First-principles data

compound	system	theory	remark	result
CF adsorbed on a bare NiSi(010) slab, Pnma convention with the shortest lattice constant along b	adsorbed as the whole molecule, 0.89 per square nanometre	rev-vdW-DF2	the thin slab distorts; the surface is metastable, as it has a lower form; a bond of the surface opens	shortest bond from adsorbate C to surface Si 1.88 Å
CH₃N(CH₃)CH₂CHN(CH₂)CH₃ surface species on a NiSi₂(111) slab with silicon termination	-	rev-vdW-DF2	-	shortest bond from adsorbate C to surface Si 1.96 Å; C-N bond length within the adsorbate 1.46 Å; C-C bond length within the adsorbate 1.53 Å
CH₃CH₂CH₂CH(ads) on hex. MoSi₂(10-11) (Si-term.)	-	rev-vdW-DF2	-	shortest bond from adsorbate C to surface Si 1.90 Å; C-C bond length within the adsorbate 1.53 Å
CH₂NH adsorbed on the Si/Ti termination of Ti₅Si₃(0001)	-	rev-vdW-DF2	the program warned about an electronic state	shortest bond from adsorbate C to surface Si 2.08 Å; shortest bond from adsorbate C to surface Ti 2.18 Å; shortest bond from adsorbate H to surface Ti 2.05 Å; shortest bond from adsorbate N to surface Ti 2.09 Å; longest C-H bond length within the adsorbate 1.16 Å; C-N bond length within the adsorbate 1.46 Å
CHC surface species on a TaSi₂(10-12) slab with silicon termination	-	rev-vdW-DF2	-	shortest bond from adsorbate C to surface Si 1.87 Å; shortest bond from adsorbate C to surface Ta 2.33 Å; C-C bond length within the adsorbate 1.42 Å; C-H bond length within the adsorbate 1.10 Å
cyclo[CH(SiCl3)CHCHCHCH] adsorbed on Si-terminated CoSi2(111)	-	rev-vdW-DF2	-	shortest bond from adsorbate C to surface Si 2.20 Å; longest Cl-Si bond length within the adsorbate 2.05 Å; Si-C bond length within the adsorbate 1.89 Å; longest C-C bond length within the adsorbate 1.52 Å
SiCl2CH2CHCH2 adsorbed on Si-terminated PtSi(011) (axes b < a < c)	-	rev-vdW-DF2	-	shortest bond from adsorbate C to surface Si 1.94 Å; shortest bond from adsorbate Si to surface Pt 2.36 Å; shortest bond from adsorbate Cl to surface Si 2.40 Å; longest C-C bond length within the adsorbate 1.57 Å; C-Si bond length within the adsorbate 1.91 Å; longest Si-Cl bond length within the adsorbate 2.29 Å
C₂H₂(ads) on TiSi₂(021) (C49 structure, Si termination, a < c < b)	-	rev-vdW-DF2	-	shortest bond from adsorbate C to surface Si 1.87 Å; shortest bond from adsorbate C to surface Ti 2.46 Å; C-H bond length within the adsorbate 1.10 Å; C-C bond length within the adsorbate 1.39 Å
CH₃CH surface species on a NbSi₂(10-12) slab with silicon termination	-	rev-vdW-DF2	-	shortest bond from adsorbate C to surface Si 1.91 Å; shortest bond from adsorbate C to surface Nb 2.55 Å; shortest bond from adsorbate H to surface Nb 2.12 Å; longest C-H bond length within the adsorbate 1.15 Å; C-C bond length within the adsorbate 1.55 Å
CH3N(CH2)CH2CH2N(CH3)CH3 adsorbed on Co/Si-terminated CoSi(100)	-	rev-vdW-DF2	-	shortest bond from adsorbate C to surface Si 1.95 Å; shortest bond from adsorbate N to surface Co 2.08 Å; longest C-N bond length within the adsorbate 1.51 Å; C-C bond length within the adsorbate 1.54 Å
CH₂CNCH₂ adsorbed on Si-terminated IrSi(011) (axes b < a < c)	-	rev-vdW-DF2	-	shortest bond from adsorbate C to surface Si 1.93 Å; shortest bond from adsorbate C to surface Ir 2.12 Å; C-H bond length within the adsorbate 1.10 Å; C-C bond length within the adsorbate 1.52 Å; longest C-N bond length within the adsorbate 1.43 Å
CH₂CHC/HfSi(210) (Si termination, lattice parameters b < c < a)	-	rev-vdW-DF2	-	shortest bond from adsorbate C to surface Si 1.89 Å; shortest bond from adsorbate C to surface Hf 2.21 Å; longest C-C bond length within the adsorbate 1.42 Å; longest C-H bond length within the adsorbate 1.10 Å
CH₂ surface species on a Mo₅Si₃(110) slab with silicon termination	-	rev-vdW-DF2	-	shortest bond from adsorbate C to surface Si 1.92 Å; C-H bond length within the adsorbate 1.10 Å